Calculated properties

We ran DFT-r2SCAN on a silicon vacancy (V_Si) in the vicinity of the Si(001)-Si3N4 interface (1.2 Å into Si from interface 1, site bonded to 2 N and 2 Si) (remark: one site in one model; shallow levels aren't counted; the defect moves or rebonds away from this site; includes a wider rearrangement of the stack; its rebonding leaves an atom further out short of a bond) and found that its q(EF = E_VBM), Si is 0.00 e and its defect charge state with the Fermi level at the Si conduction band edge is -1 e.